DFT (LDA) gives Mg3Zn5O8 [Imm2] ((010) biaxial strain, ε = +1.5%) a m_e* of 0.22 m_e. DFT-PBEsol predicts that HfZr2SnO8 [Amm2] (+4.5% shear strain between [001] and [100]) has a m_e* of 0.54 m_e. DFT-PBEsol predicts that ZnSiO3 [Cm] (+2% uniaxial deformation along [001], cell otherwise fixed) has a m_e* of 0.31 m_e. DFT (LDA) predicts that NaLaTi2O6 [Pmm2] (pressure: 2.5 GPa) (remark: doubtful) has a m_e* of 0.57 m_e.